formula  symmetry  case  theory  substitution energy [eV]
C2 Mo3 Si1  No. 194  substitutional Re on the Mo site (Re_Mo) (6-fold site), 1 in 24  r²SCAN  1.60